Calculated properties

r2SCAN meta-GGA run on tetragonal Tl2HgSiSe4 [I-42m], neutral Si-site vacancy (VSi), 32-atom supercell finished: mean outward displacement of first-shell atoms from the defect site = 0.676 Å, largest displacement of a host atom = 1.144 Å
DFT (PBEsol) run on tetragonal plutonium nickel silicide PuNi2Si2 [I4/mmm], neutral Pu on the Ni site (PuNi), 40-atom supercell finished: mean outward displacement of first-shell atoms from the defect site = 0.304 Å, largest displacement of a host atom = 0.488 Å
HSE06 hybrid DFT run on BaH4O2Br2 [C2/c], neutral O vacancy, 36-atom cell finished: mean outward displacement of first-shell atoms from the defect site = -0.490 Å, largest displacement of a host atom = 0.544 Å
r2SCAN meta-GGA run on trigonal potassium niobium bismuth oxide K3Nb2BiO9 [P-3m1], neutral K-site vacancy (VK) (site 2 of 2), 30-atom supercell finished: mean outward displacement of first-shell atoms from the defect site = 0.015 Å, largest displacement of a host atom = 0.123 Å